Calculated properties

At the level of a mean-field microkinetic model on RPBE//rev-vdW-DF2 (worse than guessing on published processes), thermal ALD of NiSi with an allylcyclopentadienylnickel half-cycle followed by a SiH₂Cl₂ half-cycle on Ni/Si-terminated NiSi(010), axis setting b < a < c (doses: 10 Pa for 2 s then 100 Pa for 10 s, with 5 s purges) (remark: this model missed its lab check; growth from the precursor alone may be false; the precursor already loosens a ligand as it lands; the model has no sink for the precursor's carbon, so any that stays limits growth; some by-products' volatility is assumed; saturation is unsure, as dense layers rebuild the surface; unlimited, CVD-like growth from an endless supply of gas, off the film's composition, with solid C favoured) shows a net Ni atom uptake per ALD cycle at 400 °C of 8.0 atoms/nm² and a net Si atom uptake per ALD cycle at 400 °C of 5.0 atoms/nm².
At the level of a mean-field microkinetic model on r2SCAN+rVV10//rev-vdW-DF2 (worse than guessing on published processes), Ni deposited on Ni(111) by thermal ALD, precursor Ni(dmap)2, first co-reactant NH₃, second co-reactant H₂ (doses: 10 Pa for 2 s then 100 Pa for 10 s then 100 Pa for 10 s, with 5 s purges, dmap: 1-dimethylamino-2-propoxide) (remark: this model missed its lab check; the model has no sink for the precursor's carbon, so any that stays limits growth; self-limited growth, with solid C favoured) shows a net Ni atom uptake per ALD cycle at 200 °C of 2.2 atoms/nm².